InGaZnO4 (amorphous, low density, 4.75 g/cm³), O atom (bonded to 3 In at 2.02 to 2.12 Å), defect-free quenched configuration #3
functional: HSE06 on r2SCAN geometries
remark: such values missed their lab check; a learned potential made the glass
electric quadrupole coupling constant C_Q of the O-17 nucleus: 3.89 MHz